r2SCAN+rVV10 run on Sc2GeTe (P63/mmc), no spin finished: density = 5.20 g/cm³, cohesive energy = 4.96 eV/atom, states at Fermi level = 0.154 per eV per atom
r2SCAN+rVV10 run on In2RuLi (Fm-3m) finished: density = 8.40 g/cm³, energy above competing phases = 48 meV/atom, cohesive energy = 3.61 eV/atom, states at Fermi level = 0.48 per eV per atom
r2SCAN+U run on Fe3K4F12 (R-3m) finished: density = 3.44 g/cm³, energy above competing phases = -5 meV/atom
DFT (r2SCAN) run on ZnKSb (P63/mmc) finished: density = 4.02 g/cm³, energy above competing phases = -107 meV/atom, cohesive energy = 2.15 eV/atom
HSEsol run on CsErSe2 (R-3m) finished: density = 6.20 g/cm³, energy above competing phases = -85 meV/atom
r2SCAN+rVV10 run on MnNi2Te3 (P21/m) finished: density = 6.98 g/cm³, energy above competing phases = 49 meV/atom, cohesive energy = 3.75 eV/atom, states at Fermi level = 0.62 per eV per atom
DFT (r2SCAN) run on YRuGa2 (Pnma) finished: density = 7.39 g/cm³, energy above competing phases = 4 meV/atom, cohesive energy = 4.66 eV/atom, states at Fermi level = 0.34 per eV per atom
DFT (r2SCAN) run on Si2Se (Cmcm) finished: density = 3.17 g/cm³, energy above competing phases = 56 meV/atom, cohesive energy = 4.16 eV/atom
r2SCAN+U run on Ti2VP3O12 (R-3c) finished: density = 3.23 g/cm³, energy above competing phases = 15 meV/atom
DFT (r2SCAN) run on Ir4La2LiGe3 (P-4m2) finished: density = 11.47 g/cm³, energy above competing phases = -5 meV/atom, cohesive energy = 5.77 eV/atom, states at Fermi level = 0.47 per eV per atom
DFT (r2SCAN) run on ZnHgSeS (R3m) finished: density = 6.44 g/cm³, energy above competing phases = 77 meV/atom, cohesive energy = 2.40 eV/atom
r2SCAN+rVV10 run on Al3AgAs2Te2 (C2) finished: density = 4.70 g/cm³, energy above competing phases = 81 meV/atom, cohesive energy = 3.61 eV/atom